DFT results

Compound; Space group; System; Functional; Remark; CBM effective mass [m₀]
Eu₂Li₂Te₂HF; No. 115; 1/1 SL; DFT (r2SCAN); -; 0.57
HfTiFe₃As₂; No. 160; 1/1 SL; DFT (PBEsol); doubtful; 2.03
B1 magnesium selenide; -; -; DFT (PBEsol); -; 0.28
ordered Hf₀.₂₅Ti₀.₂₅Zr₀.₅S₀.₅Se₁.₅; No. 6; 1/1 SL; OFR2; doubtful; 0.52